Simulation summary

RPBE//rev-vdW-DF2 gives chd adsorbed on Ru(0001) precovered with 1.3 cod per nm² (1.59 nm² cell, chd: 1,3-cyclohexadiene, cod: 1,5-cyclooctadiene) (remark: the same calculation in rev-vdW-DF2 missed its lab check on clean surfaces; an adsorbed state may be short-lived) an adsorption energy E_ads (negative = bound) of -0.26 eV.
rev-vdW-DF2 gives W(CO)6 adsorbed on bare Pd(111) (coverage 0.95 per nm², intact) (remark: the same calculation in r2SCAN+rVV10 missed its lab check; at best metastable, as a reacted form is lower in r2SCAN+rVV10) an adsorption energy (negative if bound) of -2.16 eV.
ωB97M-V//r2SCAN+rVV10 gives Hf(NEtMe)4 adsorbed on GaN(0001), with OH on three in four of the top Ga atoms and H2O on the rest (adsorbed as the whole molecule, 0.95 per square nanometre) (remark: not checked against measurements; the slab has an unscreened polarization field; the surface is metastable, as it has a lower form) an adsorption energy (negative if bound) of -0.98 eV.
r2SCAN+rVV10 predicts that SiMe3(NMe2) adsorbed on bare amorphous Al2O3 (adsorbed as the whole molecule, 0.90 per square nanometre) (remark: not checked against measurements; one small patch, and a learned potential made the glass; at best metastable, as a reacted form is lower in r2SCAN+rVV10) has an adsorption energy (negative if bound) of -1.95 eV.
rev-vdW-DF2 predicts that a MoBr4 adsorbate on Si-terminated Mo3Si(110) bearing 7.4 Cl atoms nm⁻² (in-plane cell area 1.35 nm²) (remark: this method missed its lab check on clean surfaces; the layer rearranges into a higher form than its reference, and a lower one may exist) has an adsorption energy E_ads (negative = bound) of -0.91 eV.
RPBE//rev-vdW-DF2 gives MoBr4(ads) on Si-terminated t-MoSi2(112) (I precoverage = 5.6 nm⁻²) (in-plane cell area 1.24 nm²) (remark: the same calculation in rev-vdW-DF2 missed its lab check on clean surfaces; the surface itself rearranges; the layer rearranges into a higher form than its reference, and a lower one may exist; the search may have missed a lower arrangement of the layer) an adsorption energy E_ads (negative = bound) of 2.81 eV.
RPBE//rev-vdW-DF2 predicts that CoCp(CO)2 adsorbed on Co/Si-terminated CoSi(100) precovered with 15.4 H per nm² (in-plane cell area 1.56 nm²) (remark: the same calculation in rev-vdW-DF2 missed its lab check on clean surfaces) has an adsorption energy E_ads (negative = bound) of 0.27 eV and a ΔE_ads relative to the clean surface (positive = weaker adsorption) of 1.06 eV.
HSE06-D3//r2SCAN+rVV10 gives MoCl5 on fluorinated m-HfO2(001) (7.6 bridging F/nm²) (adsorbed as the whole molecule, 0.95 per square nanometre) (remark: not checked against measurements; one of several forms of this termination; the surface is metastable, as it has a lower form) an adsorption energy (negative if bound) of -1.88 eV.
vdW-DF2 predicts that HBr on an otherwise clean Nb(110) surface (adsorbed as the whole molecule, 0.81 per square nanometre) (remark: the same calculation in r2SCAN+rVV10 missed its lab check; at best metastable, as a reacted form is lower in r2SCAN+rVV10) has an adsorption energy (negative if bound) of -0.22 eV.
r2SCAN+rVV10//rev-vdW-DF2 predicts that Al(Me-amd)(C2H5)2 adsorbed on Al/Cu-terminated η2-CuAl(001) (axes b < c < a) (Me-amd: N,N'-dimethylacetamidinate) (remark: the same calculation in rev-vdW-DF2 missed its lab check) has an adsorption energy E_ads (negative = bound) of -1.97 eV and a formation energy w.r.t. Al(s) + CH4(g) + NH3(g) + H2(g) of 5.04 eV.
RPBE gives PH3/TiC(100), clean surface (adsorbed as the whole molecule, 0.82 per square nanometre) (remark: the same calculation in r2SCAN+rVV10 missed its lab check; at best metastable, as a reacted form is lower in r2SCAN+rVV10) an adsorption energy (negative if bound) of -0.20 eV.
optB88-vdW//rev-vdW-DF2 predicts that MoOF4 adsorbed on Mo(110) already carrying 10.7 NH adsorbates per square nanometre (in-plane cell area 1.12 nm²) (remark: the same calculation in rev-vdW-DF2 missed its lab check on clean surfaces) has an adsorption energy E_ads (negative = bound) of -2.61 eV.
optB88-vdW//rev-vdW-DF2 predicts that NO adsorbed on Ir(111) precovered with 1.9 (EtCp) per nm² (1.61 nm² cell) (remark: the same calculation in rev-vdW-DF2 missed its lab check on clean surfaces; the layer rearranges into a lower form than its reference) has an adsorption energy E_ads (negative = bound) of -2.25 eV.
vdW-DF2 gives Si2H6 on the Ti-ended clean TiN(111) slab (adsorbed as the whole molecule, 1.08 per square nanometre) (remark: the same calculation in r2SCAN+rVV10 missed its lab check; at best metastable, as a reacted form is lower in r2SCAN+rVV10) an adsorption energy (negative if bound) of -1.16 eV.
optB88-vdW//rev-vdW-DF2 gives SiFI3 on Si-terminated Mo5Si3(110) (remark: the same calculation in rev-vdW-DF2 missed its lab check) an adsorption energy E_ads (negative = bound) of -0.87 eV and a formation energy w.r.t. HF(g) + SiH4(g) + HI(g) + H2(g) of -4.14 eV.
r2SCAN+rVV10 gives CH4 adsorbed on single-layer MoSe2 without a substrate (adsorbed as the whole molecule, 0.66 per square nanometre) (remark: not checked against measurements) an adsorption energy (negative if bound) of -0.12 eV.
ωB97M-V//r2SCAN+rVV10 gives EtOH adsorbed on zinc-blende ZnS(110), with one H2S for each top Zn, a third of them split into SH and H (adsorbed as the whole molecule, 0.82 per square nanometre) (remark: not checked against measurements) an adsorption energy (negative if bound) of -0.56 eV.
HSE06-D3//r2SCAN+rVV10 predicts that GeH4 on the rutile SnO2(110) facet, hydroxylated with 4.7 terminal and 4.7 bridging OH per nm² (adsorbed as the whole molecule, 0.78 per square nanometre) (remark: not checked against measurements; depends on the slab's thickness) has an adsorption energy (negative if bound) of -0.31 eV.
RPBE//rev-vdW-DF2 gives SiH3N(CH3)2 adsorbed at 4.8 CH3 nm⁻² precoverage on the Si-terminated tetragonal WSi2(112) surface (in-plane cell area 1.24 nm²) (remark: the same calculation in rev-vdW-DF2 missed its lab check on clean surfaces) an adsorption energy E_ads (negative = bound) of 0.25 eV.
RPBE//rev-vdW-DF2 gives Ru(chd)(CO)3 adsorbed on Al-terminated RuAl(100) precovered with 22.3 Ru per nm² (1.61 nm² cell, chd: 1,3-cyclohexadiene) (remark: the same calculation in rev-vdW-DF2 missed its lab check on clean surfaces; the surface itself rearranges; may include the slab's own magnetism; the layer rearranges into a higher form than its reference, and a lower one may exist; an adsorbate's ring lies on the surface, and has nearly left its metal; it may split as it lands; the search may have missed a lower arrangement of the layer) an adsorption energy E_ads (negative = bound) of -2.42 eV.
optB88-vdW//rev-vdW-DF2 gives CuI adsorbed on the Al-terminated (001) face of θ-CuAl2 after preadsorption of 6.2 C2H5 species per nm² (in-plane cell area 1.46 nm²) (remark: the same calculation in rev-vdW-DF2 missed its lab check on clean surfaces; the surface itself rearranges; the layer rearranges into a higher form than its reference, and a lower one may exist; the layer has a lower arrangement that the search missed) an adsorption energy E_ads (negative = bound) of -2.54 eV and a ΔE_ads relative to the clean surface (positive = weaker adsorption) of 0.64 eV.
r2SCAN+rVV10 predicts that SiH2(NEt2)2 adsorbed on chlorinated rutile TiO2(110), with 2.6 terminal Cl and 2.6 bridging Cl per nm² (adsorbed as the whole molecule, 0.44 per square nanometre) (remark: not checked against measurements; the gap nearly closes, so it's sensitive to the cell and method; depends on the slab's thickness; at best metastable, as a reacted form is lower in r2SCAN+rVV10) has an adsorption energy (negative if bound) of -1.23 eV.
RPBE//rev-vdW-DF2 gives HI on Al-terminated Ni2Al3(10-11) (remark: the same calculation in rev-vdW-DF2 missed its lab check; some starts fell apart, so it may be short-lived) an adsorption energy E_ads (negative = bound) of -0.06 eV.
HSE06-D3//r2SCAN+rVV10 predicts that pyridine adsorbed on α-cristobalite SiO2(101) with 4.9 Si-H per nm² (coverage 0.61 per nm², intact) (remark: not checked against measurements) has an adsorption energy (negative if bound) of -0.41 eV.
optB88-vdW//rev-vdW-DF2 gives CH3 adsorbed on Si-terminated C54-TiSi2(111) precovered with 3.9 (Cp) per nm² (1.82 nm² cell) (remark: the same calculation in rev-vdW-DF2 missed its lab check on clean surfaces; the layer has a lower arrangement that the search missed) an adsorption energy E_ads (negative = bound) of -1.92 eV.
RPBE-D3//r2SCAN+rVV10 predicts that Hf(NMe2)4 adsorbed on bare rutile GeO2(110) (adsorbed as the whole molecule, 0.93 per square nanometre) (remark: not checked against measurements; depends on the slab's thickness; at best metastable, as a reacted form is lower in r2SCAN+rVV10) has an adsorption energy (negative if bound) of -1.85 eV.
r2SCAN+rVV10 gives CH4 on H-terminated Ge(111), all top-layer Ge dangling bonds capped by H (adsorbed as the whole molecule, 0.80 per square nanometre) (remark: not checked against measurements) an adsorption energy (negative if bound) of -0.09 eV.
RPBE//rev-vdW-DF2 predicts that Co(CO)3(NO) adsorbed on the Co/Si-terminated CoSi2(110) surface (remark: the same calculation in rev-vdW-DF2 missed its lab check; a bond is so stretched that an adsorbate may be little more than its pieces; a ligand is bound by another atom than usual) has an adsorption energy E_ads (negative = bound) of -0.88 eV and an E_f [Co(s)/CH4(g)/H2O(g)/NH3(g)/H2(g) references] of 7.85 eV.
optB88-vdW//rev-vdW-DF2 predicts that cyclo-CH2CH2CH2CH2CH2 adsorbed on Rh(100) (remark: the same calculation in rev-vdW-DF2 missed its lab check) has an adsorption energy E_ads (negative = bound) of -0.75 eV and an energy of formation from CH4(g) and H2(g) of 2.73 eV.
optB88-vdW//rev-vdW-DF2 gives H2 on Si-precovered (13.4 nm⁻²) Ni-terminated δ-Ni2Si(100), b<a<c (in-plane cell area 1.05 nm²) (remark: the same calculation in rev-vdW-DF2 missed its lab check on clean surfaces) an adsorption energy E_ads (negative = bound) of -0.10 eV.
RPBE//rev-vdW-DF2 gives Cl* on H-precovered, Ni/Si-terminated NiSi(111) (2.6 H/nm²) (in-plane cell area 1.16 nm²) (remark: the same calculation in rev-vdW-DF2 missed its lab check on clean surfaces; the layer rearranges into a higher form than its reference, and a lower one may exist) an adsorption energy E_ads (negative = bound) of -3.03 eV and a ΔE_ads relative to the clean surface (positive = weaker adsorption) of 0.42 eV.
RPBE//rev-vdW-DF2 predicts that CH3 adsorbed on Al/Sc-terminated Al3Sc(111) precovered with 8.6 Cl per nm² (1.16 nm² cell) (remark: the same calculation in rev-vdW-DF2 missed its lab check on clean surfaces) has an adsorption energy E_ads (negative = bound) of -1.05 eV and a ΔE_ads relative to the clean surface (positive = weaker adsorption) of 0.61 eV.